Calculated properties

Calculations on the transition state of the gas-phase ligand exchange RhCl3 + Al(N(CH3)2)3 → Rh(N(CH3)2)Cl2 + Al(N(CH3)2)2Cl (singlet path, step 2 of 2) with ωB97X-D3(BJ) (remark: spin-contaminated) yield a scissile Rh–Cl bond distance of 2.52 Å, a Rh-Cl Mayer bond order (bond broken by the reaction) of 0.51, a scissile Al–N bond distance of 2.39 Å, an Al-N Mayer bond order (bond broken by the reaction) of 0.21, a r_Rh–N (bond formed during the reaction) of 1.94 Å and a Rh-N Mayer bond order (bond formed by the reaction) of 0.88. Calculations on the insertion channel of the gas-phase SiCl2 + RhCl(PF3)2 reaction leading to Rh(SiCl3)(PF3)2 with ωB97X-D3(BJ) (remark: the bond is only partly broken in the product) yield a Rh···Cl distance for the cleaved bond in the product of 2.48 Å, a residual Rh···Cl Mayer bond order in the product after cleavage of that bond of 0.40, a length of the newly formed Rh–Si bond in the product of 2.24 Å, a Mayer bond index for the Rh-Si bond formed in the product of 0.91, a length of the newly formed Si–Cl bond in the product of 2.16 Å and a Mayer bond index for the Si-Cl bond formed in the product of 0.88.